Simulation summary

crystal, space group, theory, effective DOS Nv (T = 300 K) [per cm³], ΔE to next VB (same spin) [eV], absolute energy difference between the majority- and minority-spin VBMs [eV]
monoclinic TcBa3LiO6, C2/c, r2SCAN, 8.2e+19, 0.10, 1.62